Compound  Symmetry  Functional  Result
Pd$_{14}$MnSb  P4/mmm  r²SCAN  manganese electric field gradient (V$_{zz}$) -0.59 ×10²¹ V/m²; η of the EFG at Mn 0.00; magnitude of the Mn quadrupole coupling constant 4.69 MHz; highest ν$_{NQR}$(Mn) 1.41 MHz; antimony electric field gradient (V$_{zz}$) -3.23 ×10²¹ V/m²; η of the EFG at Sb 0.00
CuPtPd$_{14}$  Amm2  r²SCAN  copper electric field gradient (V$_{zz}$) -0.28 ×10²¹ V/m²; η of the EFG at Cu 0.13; magnitude of the Cu quadrupole coupling constant 1.47 MHz; highest ν$_{NQR}$(Cu) 0.739 MHz
CsNaCoI4  P21/m  r2SCAN+U+rVV10  cesium electric field gradient (V$_{zz}$) -3.35 ×10²¹ V/m²; η of the EFG at Cs 0.57; magnitude of the Cs quadrupole coupling constant 0.278 MHz; highest ν$_{NQR}$(Cs) 0.058 MHz; sodium electric field gradient (V$_{zz}$) -0.62 ×10²¹ V/m²; η of the EFG at Na 0.17
C18H17N3O  P21  r2SCAN+rVV10  oxygen electric field gradient (V$_{zz}$) -12.8 ×10²¹ V/m²; η of the EFG at O 0.83; magnitude of the O quadrupole coupling constant 7.91 MHz; highest ν$_{NQR}$(O) 2.15 MHz
K3Na2RhF9  C2/m  r²SCAN  sodium electric field gradient (V$_{zz}$) -0.181 ×10²¹ V/m²; η of the EFG at Na 0.77; magnitude of the Na quadrupole coupling constant 0.454 MHz; highest ν$_{NQR}$(Na) 0.248 MHz; rhodium electric field gradient (V$_{zz}$) -25.8 ×10²¹ V/m²; η of the EFG at Rh 0.01
Ga₂TlCsI₈  P3̄, #147  r2SCAN+rVV10  cesium electric field gradient (V$_{zz}$) 0.78 ×10²¹ V/m²; η of the EFG at Cs 0.00; magnitude of the Cs quadrupole coupling constant 0.065 MHz; highest ν$_{NQR}$(Cs) 0.014 MHz; thallium electric field gradient (V$_{zz}$) -4.10 ×10²¹ V/m²; η of the EFG at Tl 0.00
tetragonal NbYO$_4$  I4$_1$/a  r²SCAN  oxygen electric field gradient (V$_{zz}$) 1.56 ×10²¹ V/m²; η of the EFG at O 0.17; magnitude of the O quadrupole coupling constant 0.967 MHz; highest ν$_{NQR}$(O) 0.289 MHz
RuFe$_2$Sr$_3$O$_9$  P4/mmm  r2SCAN+U  iron electric field gradient (V$_{zz}$) -3.25 ×10²¹ V/m²; η of the EFG at Fe 0.46; ruthenium electric field gradient (V$_{zz}$) -11.4 ×10²¹ V/m²; η of the EFG at Ru 0.06; magnitude of the Ru quadrupole coupling constant 127 MHz; highest ν$_{NQR}$(Ru) 38.0 MHz